Task: estimate the DFT-r2SCAN result for cleavage through a sheet of Ni on Ru sites in the (0001) plane of Ru (P63/mmc) (3.95 Ni per nm² or 1 per 4 primitive cells of the plane, neutral cell, cut between atomic planes 2.13 Å apart) (remark: not checked against measurements).
Answer: energy per unit cross-sectional area to cleave into two relaxed surfaces 5.40 J m⁻²

Q: What does DFT-r2SCAN give for cleavage on the (0001) plane of SiC (P63mc) (6H polytype, cut between atomic planes 1.89 Å apart, with Si outermost on one side and C on the other) (remark: not checked against measurements; may depend on the slab's thickness)?
A: The relaxed cleavage energy (sum over both faces, 1×1 cell) is 6.97 J m⁻², the ideal work of separation W_sep to create two unrelaxed surfaces is 7.48 J m⁻² and the rigid decohesion energy per bond crossing the cleavage plane is 3.83 eV.

Q: What does RPBE on rescaled r2SCAN geometries give for brittle cleavage parallel to the (0001) crystallographic plane of MoC (molybdenum monocarbide) (P-6m2, #187) (WC-type, cut containing steps, periodic in a 5.82 × 5.82 Å cell (angle 60°)) (remark: not checked against measurements)?
A: The relaxed work of separation W_sep for the lowest-energy structure found with r2SCAN (both surfaces combined) is 5.71 J m⁻².

Q: What does DFT-r2SCAN give for cleavage through a sheet of Os on Ir sites in the (111) plane of Ir (Fm-3m) (3.91 Os per nm² or 1 per 4 primitive cells of the plane, neutral cell, cut between atomic planes 2.22 Å apart) (remark: not checked against measurements)?
A: The energy per unit cross-sectional area to cleave into two relaxed surfaces is 5.21 J m⁻².

Task: estimate the DFT-r2SCAN result for brittle cleavage parallel to the (111) crystallographic plane of BeSe (beryllium selenide) (F-43m, #216) (stepped fracture surface, in-plane cell vectors of 7.31 and 7.31 Å at 60° to each other) (remark: not checked against measurements; may depend on the slab's thickness).
Answer: relaxed work of separation W_sep for the lowest-energy structure found with r2SCAN (both surfaces combined) 1.594 J m⁻²

Q: What does r2SCAN+rVV10 on rescaled PBEsol geometries give for (100) cleavage with As replacing Fe atoms at the fracture plane in Fe (iron) (Im-3m, #229) (Γ_As = 3.22 nm⁻² (1 per 4 primitive 2D cells), cell charge q = 0, cleaved between atomic planes spaced by 1.39 Å) (remark: not checked against measurements)?
A: The energy per unit cross-sectional area to cleave into two relaxed surfaces is 4.76 J m⁻².

Task: estimate the HSE06 on r2SCAN geometries result for brittle cleavage parallel to the (100) crystallographic plane of AlN (aluminum nitride) (F-43m, #216) (stepped cut, 6.18 × 6.18 Å cell) (remark: not checked against measurements; may be of another magnetic state; may depend on the slab's thickness).
Answer: relaxed work of separation W_sep for the lowest-energy structure found with r2SCAN (both surfaces combined) 7.69 J m⁻²